Simulation summary

With DFT-PBE, we obtain for As substituting for Si in SrCaSi in Pnma (25% As-doped) (remark: doubtful) a cell spin magnetic moment of 0.200 Bohr magnetons and a largest atomic spin magnetic moment of 0.041 Bohr magnetons.
Calculations on Hg substituting for Ga in Li3SrGaTe4 in P-43m (1 in 4) with PBE+U (remark: doubtful) yield a cell spin magnetic moment of 0.993 Bohr magnetons.
Calculations on Bi substituting for Se (site 1 of 4) in WMoS2Se2 in P3m1 (substituted fraction x = 1/12) with PBE+D3(BJ) (remark: doubtful) yield a cell spin magnetic moment of 0.116 Bohr magnetons and a largest atomic spin magnetic moment of 0.019 Bohr magnetons.
With PBE+D3(BJ), we obtain for Sn substituting for As (next to 1 Al and 3 Tl) in TlAlPAs in P3m1 (12.5% Sn-doped) (remark: doubtful: the moment doesn't fit the electron count, so bands are partly filled on this k-mesh) a cell spin magnetic moment of 0.663 Bohr magnetons and a largest atomic spin magnetic moment of 0.195 Bohr magnetons.
With optB88-vdW, we obtain for Ti substituting for Al in Sc2AlInN4 in P2/m (1 in 4) (remark: doubtful) a cell spin magnetic moment of 0.092 Bohr magnetons and a largest atomic spin magnetic moment of 0.052 Bohr magnetons.
Calculations on Y substituting for Zr in hafnium zirconate in I4_1/a (substituted fraction x = 1/4) with DFT-PBE yield a cell spin magnetic moment of 0.992 Bohr magnetons and a largest atomic spin magnetic moment of 0.129 Bohr magnetons.
With DFT-PBE, we obtain for N substituting for O (next to 1 Ge and 2 Si) in GeSiO4 in Cmmm (biaxial ε_∥ = +2% on (001) ≡ {001}_tet, 25% N) a cell spin magnetic moment of 1 Bohr magnetons and a largest atomic spin magnetic moment of 0.579 Bohr magnetons.
With DFT-PBEsol, we obtain for a neutral Pb-on-Te antisite (site 1 of 2) in Pb3Cd2S3Te2 in Cm (supercell of 30 atoms) (remark: doubtful) a cell spin magnetic moment of 0.208 Bohr magnetons and a largest atomic spin magnetic moment of 0.036 Bohr magnetons.
Calculations on As substituting for O in SiGeN2O in P2_1 (16.7% As-doped) with DFT-PBEsol yield a cell spin magnetic moment of 1 Bohr magnetons and a largest atomic spin magnetic moment of 0.369 Bohr magnetons.
Calculations on Si substituting for P (site 1 of 2) in CaFeP2O7 in P-1 (substituted fraction x = 1/8) with DFT-PBEsol yield a cell spin magnetic moment of 17 Bohr magnetons and a largest atomic spin magnetic moment of 3.510 Bohr magnetons.
Calculations on N substituting for O (6-fold site) in BST 50/50 in I4mm (substituted fraction x = 1/18) with PBE+U yield a cell spin magnetic moment of 1 Bohr magnetons and a largest atomic spin magnetic moment of 0.625 Bohr magnetons.
With DFT-PBEsol, we obtain for a neutral In vacancy (site 1 of 3) in In3GaAl2P6 in P3m1 (supercell of 36 atoms) (remark: doubtful) a cell spin magnetic moment of 0.178 Bohr magnetons and a largest atomic spin magnetic moment of 0.015 Bohr magnetons.
Calculations on Bi substituting for Mo in WMoSeTe3 in P3m1 (substituted fraction x = 1/4) with RPBE (remark: doubtful: the moment doesn't fit the electron count, so bands are partly filled on this k-mesh) yield a cell spin magnetic moment of 1.125 Bohr magnetons and a largest atomic spin magnetic moment of 0.133 Bohr magnetons.
Calculations on Al substituting for Si in TiSiO4 in F-43m (25% Al) with DFT-r2SCAN yield a cell spin magnetic moment of 1 Bohr magnetons and a largest atomic spin magnetic moment of 0.100 Bohr magnetons.
Calculations on Cd substituting for Ga (site 1 of 3) in Ga3AlP2As2 in Pmm2 (8.33% Cd-doped) with DFT-PBE (remark: doubtful) yield a cell spin magnetic moment of 0.206 Bohr magnetons and a largest atomic spin magnetic moment of 0.020 Bohr magnetons.
Calculations on a neutral Si vacancy in Ge2Si in C2/m (in-plane biaxial strain of +0.5%, (001) orientation (pseudocubic {311}), 36-atom simulation cell) with PW91 (remark: doubtful) yield a cell spin magnetic moment of 0.236 Bohr magnetons and a largest atomic spin magnetic moment of 0.033 Bohr magnetons.
With DFT-PBEsol, we obtain for a neutral Si vacancy (site 1 of 2) in HfTiSi2O8 in I-4m2 (supercell of 36 atoms) (remark: doubtful) a cell spin magnetic moment of 4 Bohr magnetons and a largest atomic spin magnetic moment of 1.014 Bohr magnetons.
Calculations on In substituting for Mo in WMoTe4 in P-6m2 (substituted fraction x = 1/4) with DFT-HSE06 (remark: doubtful) yield a cell spin magnetic moment of 0.500 Bohr magnetons and a largest atomic spin magnetic moment of 0.061 Bohr magnetons.
Calculations on a neutral Cr vacancy in AuCrO2 in C2/m (supercell of 32 atoms) with DFT (LDA) yield a cell spin magnetic moment of 2.024 Bohr magnetons and a largest atomic spin magnetic moment of 2.177 Bohr magnetons.
Calculations on a neutral Al vacancy (site 1 of 3) in InAl3O6 in Cm (supercell of 30 atoms) with DFT-r2SCAN yield a cell spin magnetic moment of 3 Bohr magnetons and a largest atomic spin magnetic moment of 0.614 Bohr magnetons.
With PBE+rVV10L, we obtain for N substituting for O in sodium rhenate(VII) in I4_1/a (6.25% N-doped) a cell spin magnetic moment of 1.002 Bohr magnetons and a largest atomic spin magnetic moment of 0.466 Bohr magnetons.
Calculations on a neutral Si vacancy (site 7 of 8) in GeSi4 in Cm (supercell of 30 atoms) with MS2 (remark: doubtful: the moment doesn't fit the electron count, so bands are partly filled on this k-mesh) yield a cell spin magnetic moment of 0.666 Bohr magnetons and a largest atomic spin magnetic moment of 0.164 Bohr magnetons.
With r²SCAN+rVV10, we obtain for a neutral Cd vacancy in stannite copper cadmium tin sulphide (supercell of 32 atoms) (remark: doubtful: the moment doesn't fit the electron count, so bands are partly filled on this k-mesh) a cell spin magnetic moment of 0.889 Bohr magnetons and a largest atomic spin magnetic moment of 0.056 Bohr magnetons.
With DFT-PBE, we obtain for a neutral N vacancy (site 3 of 8) in SiGe5N8 in Pm (supercell of 28 atoms) (remark: doubtful) a cell spin magnetic moment of 0.387 Bohr magnetons and a largest atomic spin magnetic moment of 0.022 Bohr magnetons.
Calculations on C substituting for N (site 1 of 2) in beta-tritin tetranitride in P6_3/m (6.25% C-doped) with DFT-PBEsol yield a cell spin magnetic moment of 1 Bohr magnetons and a largest atomic spin magnetic moment of 0.371 Bohr magnetons.
With DFT-PBEsol, we obtain for Co substituting for Ag in KAgO in I4/mmm (substituted fraction x = 1/12) a cell spin magnetic moment of 2 Bohr magnetons and a largest atomic spin magnetic moment of 1.604 Bohr magnetons.
With DFT-PBE, we obtain for Pb substituting for Al (site 2 of 5) in YAl5N6 in P3m1 (substituted fraction x = 1/15) a cell spin magnetic moment of 1 Bohr magnetons and a largest atomic spin magnetic moment of 0.096 Bohr magnetons.
With PBEsol+D3, we obtain for a neutral Ga vacancy (next to 1 Ga and 3 Se) in InGa3Se3S in P3m1 (supercell of 32 atoms) (remark: doubtful) a cell spin magnetic moment of 0.319 Bohr magnetons and a largest atomic spin magnetic moment of 0.041 Bohr magnetons.
With DFT-r2SCAN, we obtain for Zn substituting for Ga (site 1 of 3) in Ga3AlO6 in R3 (substituted fraction x = 1/12) a cell spin magnetic moment of 1 Bohr magnetons and a largest atomic spin magnetic moment of 0.130 Bohr magnetons.
With BLYP, we obtain for a neutral Si vacancy (site 2 of 6) in SiGe in P3m1 (supercell of 48 atoms) (remark: doubtful) a cell spin magnetic moment of 0.294 Bohr magnetons and a largest atomic spin magnetic moment of 0.062 Bohr magnetons.
Calculations on Cu substituting for Co in RhCo in R-3m (substituted fraction x = 1/16) with DFT-PBEsol (remark: doubtful) yield a cell spin magnetic moment of 31.45 Bohr magnetons.
With rSCAN, we obtain for Hg substituting for Al (site 2 of 2) in GaAlP2 in R3m (substituted fraction x = 1/8) (remark: doubtful: the moment doesn't fit the electron count, so bands are partly filled on this k-mesh) a cell spin magnetic moment of 0.556 Bohr magnetons and a largest atomic spin magnetic moment of 0.061 Bohr magnetons.